First-principles data

MgCu2-type LaAl₂ (at 3 GPa) was studied in DFT-PBEsol, where its electronic DOS in a window of about ±0.2 eV centered on the Fermi energy equals 0.606 states/eV per atom and its melting point equals 1937 K. As measured, LaAl2 (Fd-3m) at ambient pressure has a melting point of 1697 K. orthorhombic MoFeB₂ (Pmc2₁) (on the lattice of CrFeB2) was studied in WC, where its electronic DOS in a window of about ±0.2 eV centered on the Fermi energy equals 0.605 states/eV per atom, its spin polarisation in the vicinity of the Fermi level equals -37.79 % and its largest atomic spin magnetic moment equals 1.052 μ_B. NaCu2 (P6/mmm) was studied in DFT-r2SCAN, where its electronic DOS in a window of about ±0.2 eV centered on the Fermi energy equals 0.272 states/eV per atom. Within AM05, orthorhombic ZrTiVSi₃ (Amm2) (+0.75% shear strain between [001] and [010]) is found to have an electronic DOS in a window of about ±0.2 eV centered on the Fermi energy of 0.478 states/eV per atom, a strain energy of 0.314 meV atom⁻¹ and a shear stress τ of 0.892 GPa. ThSi2 (I4/mmm) was studied in DFT-r2SCAN (remark: doubtful), where its electronic DOS in a window of about ±0.2 eV centered on the Fermi energy equals 0.608 states/eV per atom. L12 MnPt₃ was studied in DFT-PBEsol, where its electronic DOS in a window of about ±0.2 eV centered on the Fermi energy equals 0.808 states/eV per atom, its avg. Fermi velocity vF equals 4.092 10⁵ m/s, its spin polarisation in the vicinity of the Fermi level equals 28.72 %, its largest atomic spin magnetic moment equals 3.686 μ_B, its isotropically averaged Drude plasma energy equals 6.154 eV and its ⟨ρλ⟩ (orientational average) equals 7.494 10⁻¹⁶ Ω m². As measured, it has an ordered moment of 3.6 μB (Cu3Au type, for Mn, 77 K, neutron diffraction and magnetization). Within revPBE, monoclinic CuZr (Cm) (+3% biaxial strain in the (010) plane, other dimensions held) is found to have an electronic DOS in a window of about ±0.2 eV centered on the Fermi energy of 1.040 states/eV per atom. Within DFT-PBE, tetragonal Zr₂Cd (I4/mmm) is found to have an electronic DOS in a window of about ±0.2 eV centered on the Fermi energy of 0.878 states/eV per atom, an avg. Fermi velocity vF of 3.316 10⁵ m/s, an isotropically averaged Drude plasma energy of 4.042 eV, an ωp (basal plane) of 4.105 eV, a Drude plasma energy ħω_p along the c axis of 3.913 eV and a ⟨ρλ⟩ (orientational average) of 13.52 10⁻¹⁶ Ω m². LuGe2 (Cmmm) (+2% biaxial strain in the (100) plane, other dimensions held) was studied in DFT-PBEsol, where its electronic DOS in a window of about ±0.2 eV centered on the Fermi energy equals 0.361 states/eV per atom, its strain energy equals 8.362 meV atom⁻¹ and its direction-averaged in-plane stress σip (positive for tension) equals 3.309 GPa. orthorhombic ScHf₂V (Pmm2) was studied in DFT-r2SCAN, where its electronic DOS in a window of about ±0.2 eV centered on the Fermi energy equals 0.826 states/eV per atom, its avg. Fermi velocity vF equals 2.800 10⁵ m/s, its spin polarisation in the vicinity of the Fermi level equals -14.43 % and its largest atomic spin magnetic moment equals 2.288 μ_B. An atomically thin sheet of MnPSe₃ was studied in DFT-PBEsol, where its electronic DOS in a window of about ±0.2 eV centered on the Fermi energy equals 0.596 states/eV per atom, its spin polarisation in the vicinity of the Fermi level equals -61.97 % and its largest atomic spin magnetic moment equals 1.803 μ_B. Within DFT-PBE, trigonal CrMoN₂ (P-3m1) (-1.2% biaxial strain in the (0001) plane) (remark: doubtful) is found to have an electronic DOS in a window of about ±0.2 eV centered on the Fermi energy of 0.670 states/eV per atom, an avg. Fermi velocity vF of 4.480 10⁵ m/s, a strain energy of 5.673 meV atom⁻¹ and a direction-averaged in-plane stress σip (positive for tension) of -8.401 GPa. Within r2SCAN+rVV10, NbReSe4 (P-6m2) is found to have an electronic DOS in a window of about ±0.2 eV centered on the Fermi energy of 0.738 states/eV per atom. orthorhombic BiSbSe₃ (Immm) was studied in DFT-PBEsol, where its electronic DOS in a window of about ±0.2 eV centered on the Fermi energy equals 0.528 states/eV per atom. Within DFT-PBE, tetragonal CoPtSi₂ (P4/mmm) is found to have an electronic DOS in a window of about ±0.2 eV centered on the Fermi energy of 0.664 states/eV per atom and an avg. Fermi velocity vF of 4.538 10⁵ m/s. rhombohedral BiFeO₃ (R3c) (spins ferromagnetic) was studied in DFT-PBEsol, where its electronic DOS in a window of about ±0.2 eV centered on the Fermi energy equals 0.581 states/eV per atom and its largest atomic spin magnetic moment equals 2.823 μ_B. In the lab, BiFeO3 (perovskite, R3c) shows an ordered moment of 3.7 μB (for Fe, neutron diffraction).